{"formula": "cubic boron arsenide", "case": "Li at an interstitial site, charge +1", "xc": "DFT-r2SCAN", "d(Li–B) for the 4 closest B atoms [Å]": 2.12, "Li–B stretching force constant for the 4 nearest B neighbors [eV/Å²]": 3.1, "d(Li–As) for the 6 closest As atoms [Å]": 2.45, "Li–As stretching force constant for the 6 nearest As neighbors [eV/Å²]": 2.7}
{"formula": "c-boron phosphide", "case": "Li at an interstitial site, charge +1", "xc": "DFT-r2SCAN", "d(Li–B) for the 4 closest B atoms [Å]": 2.02, "Li–B stretching force constant for the 4 nearest B neighbors [eV/Å²]": 4.3, "d(Li–P) for the 6 closest P atoms [Å]": 2.32, "Li–P stretching force constant for the 6 nearest P neighbors [eV/Å²]": 3.2}